Calculated properties

Pd3NiSi4 [Pm], Zn substituting for Si (site 2 of 4), 1 in 16 by MS1 -> density of states within about 0.4 eV of the Fermi energy 0.263 states/eV per atom
La2ScTiO6 [P21/c], (010) surface, 5.7 Å film by r2SCAN+D3(BJ)-ATM (remark: doubtful: it includes the strain energy of another functional's geometry) -> surface energy 1.3 J/m²
ZrI2Cl [Ama2, #40], point defect Hf(Zr), 1 of 8 replaced by r2SCAN+SOC (remark: doubtful: it includes the strain energy of another functional's geometry) -> substitution energy 0.4 eV
Mg2Rh5GaB2 [P4/mbm, #127], point defect Al(B), 1 of 8 replaced by r2SCAN+SOC -> density of states within about 0.4 eV of the Fermi energy 0.276 states/eV per atom
ThOsSi3 [I4mm, #107] by DFT-r2SCAN -> density of states within about 0.2 eV of the Fermi energy 0.321 states/eV per atom
(0 0 1)-oriented TiNb4 surface [C2/m, #12], 8.3 Å thin film by DFT-PBEsol -> density of states within about 0.2 eV of the Fermi energy 1.517 states/eV per atom
BaAgSn [P4/nmm, #129] by DFT-HSE06 (remark: doubtful: it includes the strain energy of another functional's geometry) -> formation energy from the elements -0.5 eV per atom
Ir2Ni [Pnma, #62], point defect V(Ir)[0] (site 2 of 2), 24-atom simulation cell by DFT-r2SCAN -> density of states within about 0.4 eV of the Fermi energy 1.323 states/eV per atom
rubidium chloride (RbCl) [R3m, #160] by DFT-HSE06 -> unit-cell parameter a 4.599 angstrom, c-axis length 24.17 angstrom
skippenite (Bi2Se2Te) [R-3m], Si substituting for Se, 1 in 14 by HSE06+D3(BJ) -> substitution energy 2.6 eV
Ga7Al3 [P-1] by HISS -> density of states within about 0.4 eV of the Fermi energy 0.328 states/eV per atom
willemite-II silicon nitride, point defect V(Si)[0], N-rich limit, 28-atom supercell by DFT-r2SCAN (remark: doubtful) -> energy of formation 7.7 eV
(0 0 1)-oriented Ag3Te2 surface [P-42_1m, #113], 15.4 Å thin film by DFT-r2SCAN -> density of states within about 0.2 eV of the Fermi energy 0.700 states/eV per atom
FeSi4As4 [P1] by DFT-HSE06 -> unit-cell parameter a 5.056 angstrom, unit-cell parameter b 5.761 angstrom, c-axis length 6.285 angstrom, crystal density 4.856 g/cm3, mean NN distance 2.302 angstrom, avg. distance from As to its 4 NNs 2.399 angstrom
CdInSbSe, (11-20) film, about 9 Å thick (on the ordered crystal's own axes), with As for the outermost Sb by DFT (LDA) -> E_vac − E_VBM 5.3 eV
MnFe5CoNi [Immm, #71], point defect H(i)[0], 32-atom simulation cell by r2SCAN+rVV10 -> density of states within about 0.4 eV of the Fermi energy 0.653 states/eV per atom, spin polarization ratio near the Fermi energy -46.13 %, total magnetization of the cell 77.49 μ_B, maximum spin magnetic moment on a single atom 3.047 μ_B
Cd2HgSeTe2 [Cm], (010) surface, 4.5 Å film by DFT (LDA) -> CBM depth below vacuum 3.8 eV
TiAgCuAl9 [P4mm, #99], point defect V(Al)[0] (next to 2 Ag, 8 Al and 2 Cu), 24-atom simulation cell by HSEsol -> density of states within about 0.4 eV of the Fermi energy 0.331 states/eV per atom
Zr6MoAg [C2/m], (100) surface, 9.3 Å film by BEEF-vdW -> density of states within about 0.2 eV of the Fermi energy 1.083 states/eV per atom
BaTa2O6 [C2/m] by DFT-HSE06 -> closest atom–atom distance 1.814 angstrom
Co2NiPt7Cu6 [P1, #1] by DFT-PBEsol -> volume per atom 13 A^3/atom
(10-10)-oriented CaSn2Te3 surface [P-3m1, #164], 7.7 Å thin film by TASK -> E_vac − E_VBM 4.8 eV
(1 1 0)-oriented Pb4SnS5 surface [I4/m, #87], 6.6 Å thin film by DFT-HSE06 -> calculated smallest direct gap 1.472 eV
Sc6Ga2O [Fm-3m, #225] by DFT-r2SCAN -> density of states within about 0.4 eV of the Fermi energy 0.983 states/eV per atom
SrAgZn [P-62m, #189] by DFT-r2SCAN -> density of states within about 0.4 eV of the Fermi energy 0.607 states/eV per atom
K2N2O5 [P1, #1], point defect V(K)[0] (6-fold site), 54-atom supercell, referenced to the pure elements by SCAN+rVV10 (remark: doubtful: it includes the strain energy of another functional's geometry) -> energy of formation 4.7 eV
potassium tetrachloroferrate(III) (KFeCl4) [P2_1/c, #14], (0 0 1) slab, 4.9 Å thin film by DFT-HSE06 -> surface energy 0.0 J/m²
HgZnSTe [P-4m2, #115] by DFT-HSE06 -> calculated largest energy gap near the Fermi level 0.758 eV, calculated E_gap (HOMO-LUMO) 0.758 eV
VNi2Te3 [P2_1/m, #11], neutral interstitial vanadium, 24-atom simulation cell by BEEF-vdW -> density of states within about 0.4 eV of the Fermi energy 0.689 states/eV per atom, spin polarization ratio near the Fermi energy 18.07 %, total magnetization of the cell 1.93 μ_B, maximum spin magnetic moment on a single atom 1.364 μ_B
ZrNiSi2 [Cmcm] by SevenNet-l3i5 (machine-learned potential) -> formation energy from the elements -0.8 eV per atom
anti-CdI2-type dititanium oxide by DFT-HSE06 -> density of states within about 0.4 eV of the Fermi energy 0.247 states/eV per atom
Fe2CoNi5 [Pbam], neutral Ni-on-Co antisite, 32-atom cell, from the pure elements by DFT-PBEsol -> energy of formation -0.1 eV